harmonic transition-state theory on optB88-vdW//rev-vdW-DF2 run on HCN* → CH* + N* on Si-terminated tetragonal MoSi2(112) with 16.9 preadsorbed Si atoms/nm², A = 1.24 nm² (remark: the same calculation in rev-vdW-DF2 missed its lab check on clean surfaces' barriers; the surface itself rearranges; the layer rearranges into a lower form than its reference; the layer has a lower arrangement that the search missed; the barrier may be too high, as the path starts above the reactants' lowest state; counts from the reactant's rearranged layer; the top may be too high, as its layer is in a higher form than the reactant's) finished: base-10 logarithm of the forward reaction rate constant in s⁻¹ at 200 °C = 0.9, base-10 logarithm of the forward reaction rate constant in s⁻¹ at 300 °C = 2.9, base-10 logarithm of the forward reaction rate constant in s⁻¹ at 400 °C = 4.4, log10 of the backward rate constant in site⁻¹ s⁻¹ at 300 °C and unit coverages = -0.6
r2SCAN-D4//ωB97X-D3(BJ) run on gaseous NiS⁻, doublet, anion of: nickel monosulfide (remark: a ground state's spin is unsure; an electronic state is unsure) finished: E_el(quartet) − E_el(doublet) = -0.01 eV